First-principles data

Formula	System	Functional	Remark	Molybdenum–hydrogen bond length [Å]	Shortest Mo–Mo bond length [Å]	Largest bonded Mo–Mo distance [Å]	Mo–C bond length to the adsorbate [Å]	Mo–Si bond length to the adsorbate [Å]
bare (110)-oriented molybdenum surface	surface Mo atom (bonded to H and 10 Mo, and to C and Si of the adsorbate; 0.1 Å above the adsorbate-free surface's top heavy atom; one of 2 alike) beside the adsorbed product of the step SiHMe3 → SiMe3* + H*, coverage 0.89 per nm²	r2SCAN+rVV10	the product may have lower forms	2.12	2.71	3.17	2.62	2.73